DFT results

Q: What does rev-vdW-DF2 give for HCOO/Mo(110) with 1.7 preadsorbed C6H5C2H5 per nm² (1.75 nm² cell, PhEt: ethylbenzene) (remark: this method missed its lab check on clean surfaces; the search may have missed a lower arrangement of the layer; the clean surface's cell may differ in width)?
A: The E_ads − E_ads(clean surface), positive if weaker is -0.10 eV.